Calculated properties

Task: estimate the r²SCAN result for a (100) slab of CaY4Ag5 in #123 (terminated by CaY4 over 5 Ag and, on the other side, terminated by 5 Ag over CaY4).
Answer: mean surface energy 1.18 J/m² and mean tensile surface stress averaged over directions 0.7 N/m

Q: What does r²SCAN give for a (001) slab of ordered Ge0.25Si0.75 in #115 (terminated by Si over Si and Si and, on the other side, terminated by Ge over Si)?
A: The mean surface energy is 1.35 J/m², the empty surface states below conduction bottom is 0.49 eV and the mean tensile surface stress averaged over directions is 0.6 N/m.

Q: What does r²SCAN give for a (001) slab of BaNiSn2Ge in #107 (terminated by Ba over Ge and, on the other side, terminated by Ni over 2 Sn)?
A: The mean surface energy is 0.83 J/m² and the mean tensile surface stress averaged over directions is -0.1 N/m.

Q: What does r²SCAN give for a (001) slab of Sc3Ni2Si4 in #62 (terminated by Sc over Si and Si and, on the other side, terminated by Sc over Ni)?
A: The mean surface energy is 1.99 J/m² and the mean tensile surface stress averaged over directions is 0.7 N/m.

Q: What does r²SCAN give for a (110) slab of Tb5Tl3 in #140 (terminated by Tb2Tl2 over 2 Tb and, on the other side, terminated by 2 Tb over Tl)?
A: The mean surface energy is 1.20 J/m² and the mean tensile surface stress averaged over directions is 0.6 N/m.

Q: What does r²SCAN give for a (110) slab of AgZn2GaS4 in #121 (terminated by AgGaS2 over S and, on the other side, terminated by S over 2 Zn)?
A: The mean surface energy is 0.50 J/m² and the mean tensile surface stress averaged over directions is 0.4 N/m.

Task: estimate the r2SCAN+rVV10 result for a (11-1) slab of Cu2Al2Te3S in #5 (terminated by Al over Te and, on the other side, terminated by CuAlTeS over Cu).
Answer: mean surface energy 0.54 J/m², empty surface states below conduction bottom 0.34 eV and mean tensile surface stress averaged over directions 0.5 N/m

Q: What does r²SCAN give for a (10-11) slab of hexagonal perovskite Ba3NiIr2O9 (terminated by Ba2O6 over Ir and, on the other side, terminated by BaO over Ni)?
A: The mean surface energy is 0.86 J/m² and the mean tensile surface stress averaged over directions is 0.6 N/m.

Task: estimate the r²SCAN result for the (10-10) surface of ZrRhGa in P-62m (ending in Ga over Rh and, on the other side, ending in ZrRhGa over Ga).
Answer: mean surface energy 1.92 J/m² and mean tensile surface stress averaged over directions 1.5 N/m

Task: estimate the r²SCAN result for a (100) slab of Zr6Rh7Al16 in #225 (terminated by 4 Al over Zr and, on the other side, terminated by 4 Al over Zr4Rh3).
Answer: mean surface energy 2.03 J/m² and mean tensile surface stress averaged over directions 1.0 N/m

Q: What does r²SCAN give for the (10-11) surface of CaNbO3 in R3c (ending in half a plane of O over Nb, O and Ca and, on the other side, ending in half a plane of O over O and Ca)?
A: The mean surface energy is 1.41 J/m² and the mean tensile surface stress averaged over directions is 0.9 N/m.

Q: What does r2SCAN+rVV10 give for a (11-20) slab of ordered Ba0.5Sr0.5As in #189 (terminated by 2 Ba over Ba and, on the other side, terminated by Sr over 2 Sr)?
A: The mean surface energy is 0.72 J/m², the filled surface states above valence top is 0.14 eV and the mean tensile surface stress averaged over directions is 0.4 N/m.

Q: What does r2SCAN+rVV10 give for a (201) slab of stibnite Sb2S3 in #62 (terminated by 2 Sb over 2 S, 2 S, S (out of SbS), Sb (out of SbS), Sb, half a layer of S and 2 S and, on the other side, terminated by half a layer of S over S (out of SbS), Sb (out of SbS), Sb and S)?
A: The mean surface energy is 0.29 J/m² and the mean tensile surface stress averaged over directions is 0.1 N/m.

Task: estimate the r²SCAN result for the (021) surface of CuNiS2 in Cmc21 (ending in S over Cu and, on the other side, ending in Cu over S).
Answer: mean surface energy 0.55 J/m² and mean tensile surface stress averaged over directions 0.0 N/m

Task: estimate the r2SCAN+rVV10 result for a (001) slab of In5Bi2Te in #8 (terminated by 2 Bi over In and, on the other side, terminated by In over Te).
Answer: mean surface energy 0.41 J/m² and mean tensile surface stress averaged over directions 0.7 N/m

Task: estimate the r²SCAN result for a (40-1) slab of CrNb2Se4 in #12 (terminated by Se over Nb and, on the other side, terminated by Se over Cr and Nb).
Answer: mean surface energy 0.60 J/m² and mean tensile surface stress averaged over directions 0.5 N/m

Q: What does r²SCAN give for a (11-20) slab of heazlewoodite (Ni3S2) (terminated by half a layer of Ni over 2 Ni and, on the other side, terminated by half a layer of Ni over 2 S)?
A: The mean surface energy is 1.19 J/m² and the mean tensile surface stress averaged over directions is 0.1 N/m.

Task: estimate the r²SCAN result for the (001) surface of TaNbC in C2/m (ending in C over Ta and, on the other side, ending in Nb over Nb).
Answer: mean surface energy 3.67 J/m² and mean tensile surface stress averaged over directions 2.6 N/m

Q: What does r²SCAN give for a (110) slab of V3Sn in #223 (terminated by 2 V over V and, on the other side, terminated by 2 Sn over 2 V)?
A: The mean surface energy is 2.19 J/m² and the mean tensile surface stress averaged over directions is 2.3 N/m.

Q: What does r²SCAN give for a (011) slab of Sr4Cu3Mn2O4S4 in #72 (terminated by half a layer of Mn over S)?
A: The mean surface energy is 0.86 J/m² and the mean tensile surface stress averaged over directions is -0.1 N/m.

Task: estimate the r²SCAN result for a (100) slab of La3Co2Ga3 in #12 (terminated by Ga over La and, on the other side, terminated by LaGa over Ga).
Answer: mean surface energy 0.74 J/m² and mean tensile surface stress averaged over directions 1.3 N/m

Task: estimate the r²SCAN result for the (10-10) surface of Ba5V5O14 in P-3m1 (ending in O (out of Ba2VO2) over Ba2VO2 and O and, on the other side, ending in Ba2VO (out of Ba2VO2) over O).
Answer: mean surface energy 0.94 J/m² and mean tensile surface stress averaged over directions 0.7 N/m

Q: What does r²SCAN give for a (10-10) slab of TiCr3Al2C2 in #156 (terminated by Al (out of Cr2Al) over TiCr (out of TiCrAl) and 2 C and, on the other side, terminated by Al (out of TiCrAl) over 2 Cr (out of Cr2Al) and 2 C)?
A: The mean surface energy is 1.95 J/m² and the mean tensile surface stress averaged over directions is 1.0 N/m.

Task: estimate the r²SCAN result for a (001) slab of Mg2PdIn in #123 (terminated by Mg over Pd and, on the other side, terminated by In over Mg).
Answer: mean surface energy 0.75 J/m² and mean tensile surface stress averaged over directions 0.6 N/m